Calculated properties

Formula, Symmetry, System, Method, Remark, Result
spinel CdIn2O4, Fd-3m, -, DFT (PBE), -, formation energy -1.43 eV/atom
ZrSe2, Pca21, "neutral zirconium monovacancy (V(Zr)), 24-atom supercell, Se-rich conditions", PET-OMAD-S+D3(BJ) (machine-learned potential), -, formation energy 1.97 eV
Sn4GeSi3, Pm, -, SevenNet-l3i5 (machine-learned potential), -, shear modulus (Hill average) 22.24 GPa; Young's modulus (Hill average) 59.30 GPa; Poisson's ratio (Hill average) 0.333; Vickers hardness (empirical estimate) 3.358 GPa
SnGe(0001) surface, R-3m, 14.3 Å film with H-terminated surfaces, DFT (PBEsol), doubtful: it includes the strain energy of another functional's geometry, surface energy relative to the bulk and H2 molecules 0.435 J/m²